Formula & Symmetry & System & Theory & Remark & Result \\
\hline
amorphous-phase Al$_2$O$_3$ & - & reaction Al-O + H2 → Al-H + H-O of one molecule with one Al-O bond, attack on the Al of one AlO5 unit, at a 1.83 Å bond selected for a low-lying TS and product, leaving O shared by 3 Al at 118° and 148° to that bond & transition-state theory on r2SCAN+rVV10 & not checked against measurements; a learned potential made the glass; other bonds change too; the search is unsure in glasses with a metal; includes a lasting rearrangement of the glass; no tunnelling or back reaction & log10 of the reaction rate per bond in s⁻¹ at 400 °C, in equilibrium with the gas at 1 bar 1.7; log10 of the reaction rate per bond in s⁻¹ at 900 °C, in equilibrium with the gas at 1 bar 3.6 \\
rutile TiO2 with 2 Al for Ti and 1 O vacancy in 8 formula units & - & lowest arrangement found, (110) film clamped to the lattice of SnO2, space group P1, the ideal rutile cell's axes a ≤ b, single domain at 0 K and fixed strain & DFT (PBEsol) & the same calculation in r2SCAN+rVV10 missed its lab check; the cell is polar, so this may be a frozen ferroelectric's response; undoped rutile TiO2 comes out much too soft & out-of-plane dielectric constant between fields of ±1 MV/cm 54.2; polarisation response to a 1 MV/cm field normal to the film, in the less polarisable sense 4.25 μC/cm²; ESD (1 MV/cm, field normal to film, stiffer sense) 1.99 J/cm³ \\
a-SiO$_2$ slab with 4.1 surface OH per nm² & - & reaction O-H* + Hf(NMe2)4 → O-Hf(NMe2)3* + HNMe2 (Hf(NMe2)4 = tetrakis(dimethylamido)hafnium) at a full inhibitor layer of trimethoxy(propyl)silane (bound by Si(nPr)(OMe)3 + H* → SiC5H13O2* + CH4O; 2.8 per nm²), 10 Pa gas pressure, 1.45 nm² cell & transition-state theory on optB88-vdW//r2SCAN+rVV10 & not checked against measurements; from a constrained structure, not a true saddle; one patch of a glass that a learned potential made; the slab has a lower form; with estimated vibrations & log10 of net reaction events per site per second at 150 °C, disregarding competing reactions -24.9; log10 of net reaction events per site per second at 250 °C, disregarding competing reactions -21.2; log10 of net reaction events per site per second at 350 °C, disregarding competing reactions -18.6 \\
gas-phase reaction [In(OiPr)3]2 → 2 In(OiPr)3 & - & - & r2SCAN-D4//PBE0-D3(BJ) & not checked against measurements & dissociation enthalpy ΔH at 298 K 220.4 kJ mol⁻¹ \\
Si(100)-(2×1) passivated with one H per dimer atom (two per dimer) & - & etch step F2(g) → F (on a further Si and a further Si) + F (on its neighbour Si), with the surface's Si-Si parted (the first reaction of F2 near the Si-Si back bond of (*Si)2(*SiH)SiF), surface unit cell of 1.18 nm² & r2SCAN+rVV10 & - & ZPVE correction to ΔE$_{rxn}$ (product relative to separated reactants) 0.05 eV \\
the reaction CoCl2* → CoCl* + Cl* on Co/Si-terminated CoSi2(110) & - & - & rev-vdW-DF2 & this method puts whole depositions too far uphill & reaction energy relative to isolated adsorbed species, without coadsorbate interactions -0.86 eV \\
InGaZnO$_4$ with an amorphous structure & - & In atom (neighbours O at 2.14, 2.15, 2.16, 2.17, 2.23 and 2.35 Å; nearest metal In at 2.96 Å; 5.13 Å from the defect) at an O vacancy (charge +1; the missing O was bonded to 1 In, 1 Ga and 2 Zn; nearest metals Ga at 1.9 Å, Zn at 2.2 Å, Zn at 2.3 Å, In at 2.5 Å and Zn at 3.3 Å) & HSE06 on r2SCAN geometries & a learned potential made the glass; it may ionize in a larger cell; this form is never the stable one in HSE06 & s contribution to the local spin moment in the PAW sphere 0.005 electrons; p-electron spin moment of the atom within its PAW sphere 0.002 electrons; on-site d spin population (PAW sphere) 0.001 electrons \\
gas-phase reaction CoCl2(tmeda) → CoCl2 + tmeda & - & tmeda: tetramethylethylenediamine & a collision-limit estimate on r2SCAN-D4//PBE0-D3(BJ) & not checked against measurements & log10 of an upper bound on the high-pressure rate constant in s⁻¹ at 200 °C -4.4; log10 of an upper bound on the high-pressure rate constant in s⁻¹ at 300 °C -0.4; log10 of an upper bound on the high-pressure rate constant in s⁻¹ at 400 °C 2.4 \\
GeSi$_3$ & P$\bar{4}$m2, tetragonal & point defect Mo$_{\mathrm{i}}$, ordered phase of the alloy & DD-RSH-CAM & - & d$_{min}$(Mo–Si), q = +1 2.44 Å; d$_{min}$(Mo–Si), q = 0 2.43 Å \\
dissociation of adsorbed SiH$_2$Br into SiHBr* and H* on Si-terminated TaSi$_2$(10$\bar{1}$2) & - & - & RPBE//rev-vdW-DF2 & further bonds break past the saddle & E$_{TS}$ − E$_{IS}$, with the adsorbed reactant as initial state 0.05 eV \\
polar orthorhombic (Pca21) ZrO2 with Gd on 12.5% of the cation sites and F on 6.25% of the anion sites & - & stress-free, one quasi-random Zr28Gd4O60F4 cell & HSE06 hybrid DFT & not checked against measurements & lattice parameter a 5.310 Å; lattice constant b 5.110 Å; c-axis length 5.152 Å \\
gas-phase dissociation GeMe2Cl2 → GeMeCl2 + CH3 & - & - & r2SCAN-D4//ωB97X-D3(BJ) & not checked against measurements & bond dissociation energy at 0 K 3.08 eV \\